DFT results

[rev-vdW-DF2//r2SCAN+rVV10] hydrogen-covered InN(0001), reaction Ga(CH3)3(g) + H* → Ga(CH3)2* + CH4(g) (exchange with a surface group; the molecule's C atom bonds to the surface group's H atom, and the rest of the molecule stays on the surface) at a surface In atom, three-quarters of the surface atoms H-terminated, A = 1.30 nm² per cell (remark: not checked against measurements; the barrier may be largely the molecule's release from another site): forward reaction barrier from the adsorbed state = 1.11 eV, apparent barrier referenced to separated reactants = 0.27 eV, reverse reaction barrier relative to the adsorbed product state = 1.84 eV
[DFT-r2SCAN] amorphous In-Ga-Zn oxide (In:Ga:Zn = 4:1:1), H atom (neighbours Zn at 1.75 Å (which has 4 O), Ga at 1.80 Å (4 O), In at 2.40 Å (4 O); nearest O at 2.52 and 2.55 Å) at an O vacancy with one H 3.5 Å away (charge 0; as H on metal; the missing O was bonded to 2 In, 1 Ga and 1 Zn; the metals nearest to the vacant site are Zn at 1.9 Å, In at 1.9 Å, Zn at 2.7 Å, In at 2.7 Å and In at 3.5 Å) (remark: a learned potential made the glass; it may ionize in a larger cell; this form is never the stable one in HSE06): integrated s spin density within the atom's PAW sphere = 0.010 electrons
[r2SCAN on HSE06 geometries] baddeleyite (ZrO2), La(Zr)-La(Zr) associate, charge -1, spin 1/2, about C1 symmetry, nucleus: O with 3 Zr at 2.05 to 2.18 Å, 2.84 Å from the atom with the most spin (remark: this charge is never the stable one; in a test radical the isotropic part was over 25% off the all-electron value): ¹⁷O A_iso = -7.42 MHz, ¹⁷O anisotropic HFCC A_aniso (A∥ = A_iso + 2A_aniso) = -5.96 MHz
[r2SCAN+rVV10] SiO2(101) (α-cristobalite, 4.9 single silanols/nm²), reaction O-Sn(OMe)3* + NH3 → O-Sn(NH2)(OMe)2* + MeOH (co-reactant's ligand exchange; following O-H* + Sn(OMe)4 → O-Sn(OMe)3* + MeOH; the grafted Sn is bonded to one O and one OH of the surface), calculated in a cell of 1.63 square nanometers: ZPE correction to the activation energy relative to the adsorbed state = -0.13 eV, ZPE correction to the TS energy (relative to separated reactants) = 0.01 eV, zero-point vibrational energy (ZPVE) correction to the adsorption energy prior to reaction = 0.13 eV, reaction zero-point energy change ΔZPE (infinitely separated reactants to infinitely separated products) = 0.02 eV
[DFT-r2SCAN] amorphous In-Ga-Zn oxide (In:Ga:Zn = 1:4:1), O atom (bonded to 3 In; 2.68 Å from the defect) at interstitial H (charge -1; as H on metal; nearest metals In at 1.7 Å, Ga at 2.6 Å, In at 2.7 Å, Ga at 2.8 Å and Zn at 2.8 Å) (remark: not checked against measurements; a learned potential made the glass; usually not the lowest form at this charge; without the cell's charged background, about 0.2 eV higher per unit of positive charge; with the core hole its sign may differ): O 1s XPS binding energy shift (initial-state approximation) referenced to the mean of all O sites in the defect-free film = -1.16 eV, initial-state chemical shift of the O 1s XPS binding energy from the same atom's defect-free value = -0.46 eV
[ωB97M-V/SMD//B3LYP-D4] aqueous-phase Ge–O hydrolysis of Ge(OH)3-OSiH3, a cluster mimicking the oxide on SiGe, with H3O⁺ as the acid, 6 additional explicit water molecules, 1 M etchant, associative mechanism (remark: this method missed its lab check; probably too high, as the hydronium must stay beside the bond): gas-phase electronic contribution to ΔG‡ at 25 °C = -57.3 kJ/mol, continuum solvation term of the activation Gibbs energy ΔG‡ at 25 °C = 39.5 kJ/mol, zero-point component ΔE_ZPE of the Gibbs activation energy at 25 °C = 3.4 kJ/mol, thermal enthalpy part of the Gibbs energy barrier at 25 °C = -3.8 kJ/mol, entropic barrier −TΔS‡ at 25 °C = 65.3 kJ/mol
[DFT-HSE06] 4H-SiC in P63mc, As on Si's site next to Mg on Si's site, 4H polytype, charge 0, spin 1/2, on the quasi-cubic site of Si and the quasi-cubic site of Si, about C1 symmetry, nucleus: C with 4 Si at 1.88 to 1.90 Å, 2.87 Å from the atom with the most spin, the higher in isotropic coupling's size of 2 such: isotropic HFCC for ¹³C = 16.9 MHz, axial component b of the carbon-13 hyperfine tensor (A∥ = a + 2b) = 6.50 MHz, Voronoi spin population of the atom = 0.059 electrons, PAW-sphere s spin population of the atom = 0.003 electrons, p contribution to the site's PAW-sphere spin magnetisation = 0.035 electrons
[RPBE on r2SCAN geometries] Mo3Al in Pm-3n, Na(Mo) defect, element-rich limits at μi = μi(pure element) or where a vacancy formation energy reaches zero, other compounds neglected (remark: not checked against measurements): Na impurity formation energy in the Mo-rich limit, referenced to bulk Na = 3.83 eV, Na impurity formation energy in the Al-rich limit, referenced to bulk Na = 3.52 eV
[harmonic transition-state theory on r2SCAN+rVV10//rev-vdW-DF2] *MoCl4 + *H → *MoCl3 + *HCl on tetragonal MoSi2(112), Si-terminated, with 7.3 H/nm² preadsorbed, 1.24 nm² of surface per periodic cell (remark: the same calculation in rev-vdW-DF2 missed its lab check on clean surfaces' barriers; the barrier may be too high, as the path starts above the reactants' lowest state; the surface itself rearranges; the layer rearranges into a higher form than its reference, and a lower one may exist; the barrier may be too low, as DFT didn't follow the whole path; only an estimate, as no saddle converged; may be too fast, as any rise to the separated fragments isn't counted): log10 of the forward rate constant in site⁻¹ s⁻¹ at 200 °C and unit coverages = -5.2, log10 of the forward rate constant in site⁻¹ s⁻¹ at 300 °C and unit coverages = -1.8, log10 of the forward rate constant in site⁻¹ s⁻¹ at 400 °C and unit coverages = 0.5
[harmonic transition-state theory on r2SCAN+rVV10//rev-vdW-DF2] H–N bond cleavage in adsorbed NH, leaving H* and N*, on NiAl(100) with Al termination (remark: the same calculation in rev-vdW-DF2 missed its lab check on barriers): lg(k_fwd/s⁻¹) at 200 °C = -2.6, lg(k_fwd/s⁻¹) at 300 °C = 0.2, lg(k_fwd/s⁻¹) at 400 °C = 2.2, log10 kb (s⁻¹ per site, unit coverages) at 300 °C = -4.5
[harmonic transition-state theory on r2SCAN+rVV10//rev-vdW-DF2] CHCHCCC* → CHCHC* + C2* on the Al/Cu-terminated η2-CuAl(001) surface, indexed with b < c < a (remark: the same calculation in rev-vdW-DF2 missed its lab check on barriers; the surface itself rearranges): lg(k_fwd/s⁻¹) at 200 °C = -3.0, lg(k_fwd/s⁻¹) at 300 °C = -0.2, lg(k_fwd/s⁻¹) at 400 °C = 1.8, log10 kb (s⁻¹ per site, unit coverages) at 300 °C = 6.7
[rev-vdW-DF2] pristine (110) facet of W, ordered monolayer of the carboxylic acid C12H22O2 (R-COOH → RCOO* + ½ H2, R = undec-10-enyl), coverage 3.54 molecules nm⁻², 1 per surface cell (remark: this kind of calculation missed its lab check; such changes were mostly too negative; a carboxylate has bent over, and binds through its carbon too): Φ_coated − Φ_uncoated = -0.90 eV
[PBE0-D3(BJ) on r2SCAN+rVV10 geometries] GeSe2 glass, one CO2 molecule, most stable site in a single supercell, center 2.96 Å from the nearest unperturbed host atom, shortest guest–host distance d(O–Se) = 3.05 Å (remark: not checked against measurements; a learned potential made the glass): E_sol (vs. free gas, < 0 if bound) = -0.28 eV
[LAK on r2SCAN geometries] amorphous gallium zinc oxide with an atomic Ga:Zn ratio of 5:1, Ga atom (bonded to 4 O at 1.78 to 1.89 Å), defect-free, melt-quenched sample 7 (remark: such values missed their lab check; a learned potential made the glass): gallium-71 quadrupolar coupling C_Q = -14.2 MHz
[DFT-r2SCAN] P21/c monoclinic phase of ZrO2 with Al dopants on 6.25% of cation sites and Ta co-dopants on 6.25%, film constrained in plane to the (001) net of the polar phase, biaxially strained by -2%, own lowest-energy orientation, alloy modeled by one Zr28Al2Ta2O64 SQS (remark: not checked against measurements): ΔE vs. polar Pca21 film = -42.4 meV per formula unit
[PBE0-D3(BJ)//ωB97X-D3(BJ)] gas-phase dissociative ionization e⁻ + Co(NH2)(iPr-amd) → Co(NH2) + iPr-amd⁺ (rearranged) + 2 e⁻, iPr-amd: N,N'-diisopropylacetamidinato (remark: not checked against measurements): minimum energy thermochemically required for the reaction at 0 K = 9.52 eV
[harmonic transition-state theory on optB88-vdW//rev-vdW-DF2] reaction SiH2I2* → SiHI2* + H* on Si-terminated C54-TiSi2(111) precovered with 3.9 (Cp) per nm², 1.82 nm² of surface per periodic cell (remark: the same calculation in rev-vdW-DF2 missed its lab check on clean surfaces' barriers; an adsorbed state may be short-lived; it may split as it lands; the layer has a lower arrangement that the search missed; the layer rearranges into a higher form than its reference, and a lower one may exist; only an estimate, as no saddle converged): lg(k_fwd/s⁻¹) at 200 °C = -1.3, lg(k_fwd/s⁻¹) at 300 °C = 1.0, lg(k_fwd/s⁻¹) at 400 °C = 2.7
[ωB97M-V/C-PCM//B3LYP-D4] the aqueous cleavage of the Ge-Ge bond of GeH-Ge at a corner of a ten-atom cage cut from germanium and capped with H, as on a (111) face (a cluster model of germanium) by F⁻, 3 further explicit waters, etchant at 1 mol/L, direct path with no adduct (remark: this method missed its lab check; ωB97M-V's barriers for Ge and SiGe are far above those from measured etch rates): largest free energy barrier at 25 °C measured from the reactants or any preceding minimum = 149.5 kJ/mol, decadic logarithm of the Eyring–Polanyi rate per bond in s⁻¹ at 25 °C with etchant at 1 mol dm⁻³ = -13.4
[harmonic transition-state theory on RPBE//rev-vdW-DF2] surface step SiCl3OC(CH3)(CHC(CH3)(O))* → SiCl2OC(CH3)(CHC(CH3)(O))* + Cl* on the Co/Si-terminated CoSi2(110) surface (remark: DFT didn't follow the whole path): log10 kb (s⁻¹ per site, unit coverages) at 300 °C = 0.1, log10 of the reaction probability per incident gas molecule at 300 °C = -15.8
[DFT-HSE06] defect complex of N_O and H near the interface of amorphous Al2O3 on amorphous InGaZnO4, distance from interface 1 into the amorphous Al2O3: 2.7 Å (remark: one site in one model; a metastable level; the glass itself may hold the carrier; this method missed its lab check): Et − Ev (+1/0), a-InGaZnO4 = 0.97 eV
[DFT-r2SCAN] amorphous gallium zinc oxide with an atomic Ga:Zn ratio of 1:2, Zn atom (bonded to 3 O; to 4 O without the defect; 3.26 Å from the defect) at an O vacancy (charge +2; the missing O was bonded to 3 Zn; nearest metals Zn at 1.8 Å, Zn at 1.9 Å, Ga at 3.0 Å, Ga at 3.1 Å and Ga at 3.2 Å) (remark: not checked against measurements; a learned potential made the glass; includes a lasting rearrangement of the glass; without the cell's charged background, about 0.2 eV higher per unit of positive charge; with the core hole its sign may differ): Zn 1s XPS binding energy shift (initial-state approximation) referenced to the mean of all Zn sites in the defect-free film = 0.49 eV, initial-state chemical shift of the Zn 1s XPS binding energy from the same atom's defect-free value = 0.80 eV
[HSE06 ΔSCF on r2SCAN+rVV10 geometries] AlN(0001), with three F for every four top Al atoms, F atom (bonded to 2 Al of the surface) of reacted CF2 (split into C (on Al and N) and 2 × F (on Al)), coverage 1.00 per nm² (remark: its lab check passed, but had no case like this; the slab has an unscreened polarization field; the slab's own field lowers the top's lines by roughly 0.55 eV against the substrate's; other products may be lower): F 1s core-level binding energy (CLBE, from the surface's pre-adsorption vacuum level, aligned to one measured peak) = 693.91 eV
[rev-vdW-DF2//r2SCAN+rVV10] SiMe3(NMe2) adsorbed on diamond(111), with one H on each top C atom, coverage 1.14 per nm², intact (remark: not checked against measurements): electronic adsorption energy ΔE_ads, exothermic negative = -0.45 eV
[TASK] As monovacancy near the interface of Al2O3-capped, Ga-terminated GaAs(001), 1.7 Å deep in GaAs, measured from interface 1 (upper cation-terminated (001) face of GaAs against Al2O3), 4 Ga neighbours (remark: one site in one model; a metastable level in HSE06; the defect moves or rebonds away from this site; the same calculation in HSE06 missed its lab check): thermodynamic charge-state transition energy (-2/-3) from the valence band top of GaAs = 0.57 eV
[PBE0-D3(BJ)//ωB97X-D3(BJ)] protonolysis reaction SiBrI3(g) + HI(g) → SiI4(g) + HBr(g): reaction enthalpy ΔHr (298 K) = 6.1 kJ/mol
[DFT-HSE06] InAl7N8 in Cm, Sc(In) defect, ordered phase of the alloy: only stable charge state = 0.00 e
[DFT-r2SCAN] interfacial Ni in the Ir(111)/Si3N4(0001) coincidence interface (beta polymorph of Si3N4), ground-state solute site, one solute per 1.60 nm² of interface, lattice-matched at 25:3 surface cells with a 30° twist, Si3N4 strained by 3.2% and 3.2% (remark: an idealized interface, with no sites tried inside the Si3N4): shortest Ni-N distance from the solute = 2.07 Å, shortest Ni-Si distance from the solute = 2.55 Å, shortest Ni-Ir distance from the solute = 2.63 Å, Bader charge on the Ni solute atom = 0.45 e, Hirshfeld magnetic moment of the nickel solute = 0.71 Bohr magnetons, nickel solute atomic volume from Voronoi analysis = 13.3 Å^3
[HSE06 ΔSCF on r2SCAN geometries] amorphous indium gallium oxide with an atomic In:Ga ratio of 1:2, O atom (neighbours Ga at 1.81 Å (which has 4 O), Ga at 1.87 Å (4 O), In at 2.17 Å (4 O); 2.36 Å from the defect) at interstitial H (charge -1; as H on metal; nearest metals Ga at 1.8 Å, In at 2.0 Å, In at 2.7 Å, Ga at 3.2 Å and In at 3.4 Å) (remark: not checked against measurements; a learned potential made the glass; usually not the lowest form at this charge; without the cell's charged background, about 0.2 eV higher per unit of positive charge): O 1s BE shift vs. mean O BE of the defect-free film = 0.15 eV
[HSE06 ΔSCF] pseudomorphic Al0.25Ga0.75N/GaN(0001), Ga atom (bonded to 3 N at 1.88 Å and 1 H at 1.93 Å; bonded to the added H; 1.7 Å into the GaN from the interface at the Ga face (0001) of GaN) at interstitial H (charge +1; 0.2 Å into the Al0.25Ga0.75N from the interface at the Ga face (0001) of GaN) in a stack (remark: atoms' shifts narrowly missed their lab check; one small model of the interface; the alloy is an ordered stand-in): Ga 2p chemical shift relative to the same atom in the absence of the defect = 1.18 eV
[ωB97M-V//r2SCAN+rVV10] LiF (100), ligand transfer F* + In(CH3)3 → CH3* + InF(CH3)2, which hands CH3 to a top Li atom (originally bonded to 5 F), simulation cell with a 1.18 nm² cross-section parallel to the surface (remark: not checked against measurements): reactant adsorption energy before reaction (negative means binding) = -0.73 eV
[RPBE//rev-vdW-DF2] reaction Ru(dmbd)(CO)3* → Ru(CO)3* + dmbd* on Al-terminated RuAl(100) precovered with 1.2 dmbd per nm², 1.61 nm² cell, dmbd: 2,3-dimethylbutadiene (remark: any barrier to entering the layer is left out): transition-state energy referenced to the vapour-phase reactant = 0.85 eV
[DFT-HSE06] alpha-Al2O3 in R-3c, H(i)-Y(Al) associate, charge 0, spin 1/2, about C1 symmetry, nucleus: Al with 6 O at 1.87 to 1.97 Å and 1 H at 1.91 Å, 1.91 Å from the atom with the most spin (remark: this charge is never the stable one; the isotropic part lacks core polarization): smallest-magnitude principal component of A(²⁷Al) = -22.1 MHz, intermediate-magnitude principal value of the ²⁷Al hyperfine tensor = -31.8 MHz, ²⁷Al principal hyperfine constant Aii (largest in magnitude) = -31.9 MHz